Simulation summary

harmonic transition-state theory on optB88-vdW//rev-vdW-DF2 run on reaction AlH3(N(CH3)3)* → AlH3* + N(CH3)3* on Mo(110) precovered with 2.3 (Cp) per nm², supercell area of 1.75 nm² (remark: the same calculation in rev-vdW-DF2 missed its lab check on clean surfaces' barriers; may be too fast, as any rise to the separated fragments isn't counted) finished: log10 of the reactive sticking probability at 300 °C, assuming no blocking by the layer = 0.0
harmonic transition-state theory on rev-vdW-DF2 run on reaction Ru(CH3)Cp(CO)2* → Ru(CH3)Cp(CO)* + CO* on Ru(0001) precovered with 6.3 CH3 per nm², supercell area of 1.59 nm² (remark: this method missed its lab check on clean surfaces' barriers; the layer rearranges into a higher form than its reference, and a lower one may exist; the search may have missed a lower arrangement of the layer; any barrier to entering the layer is left out; may be too fast, as any rise to the separated fragments isn't counted) finished: log10 of the reactive sticking probability at 300 °C, assuming no blocking by the layer = -0.2
harmonic transition-state theory on r2SCAN+rVV10//rev-vdW-DF2 run on Co(CH₂CHCH₂)(CO)₃* → Co(CH₂CHCH₂)(CO)₂* + CO* on the Co/Si-terminated CoSi(100) surface with 20.5 preadsorbed Co atoms/nm², supercell area of 1.56 nm² (remark: the same calculation in rev-vdW-DF2 missed its lab check on clean surfaces' barriers; the energy of spin polarization is rev-vdW-DF2's; the barrier may be far too high, as the top wasn't joined to the reactant; no saddle, as the path falls straight to the products; the slab's lower magnetic state isn't used; may be too fast, as any rise to the separated fragments isn't counted) finished: log10 of the reactive sticking probability at 300 °C = 0.0
harmonic transition-state theory on r2SCAN+rVV10//rev-vdW-DF2 run on reaction Rh(cod)(Cp)* → Rh(cod)* + (Cp)* on Rh(211) precovered with 7.3 CO per nm², 1.78 nm² cell, cod: 1,5-cyclooctadiene (remark: the same calculation in rev-vdW-DF2 missed its lab check on clean surfaces' barriers; the slab's lower magnetic state isn't used; may be too fast, as any rise to the separated fragments isn't counted) finished: log10 of the reactive sticking probability at 300 °C, assuming no blocking by the layer = 0.0
harmonic transition-state theory on optB88-vdW//rev-vdW-DF2 run on the reaction Sc(Me-amd)3* → Sc(Me-amd)2* + Me-amd* on Al/Sc-terminated Al3Sc(111) precovered with 2.0 Me-amd per nm², 2.03 nm² cell, Me-amd: N,N'-dimethylacetamidinate (remark: the same calculation in rev-vdW-DF2 missed its lab check on clean surfaces' barriers; the layer rearranges into a higher form than its reference, and a lower one may exist; any barrier to entering the layer is left out; may be too fast, as any rise to the separated fragments isn't counted) finished: log10 of the reactive sticking probability at 300 °C, assuming no blocking by the layer = -9.4